Simulation summary

When O at a vacancy of Ru near Ru on Al's site in Ru2Al3 in I4/mmm (replacing one 2a Al atom) is calculated with r2SCAN (remark: not checked against measurements), the formation energy relative to that of interstitial O next to a vacancy of Al, vacancy on the 2a Al site is -1.40 eV.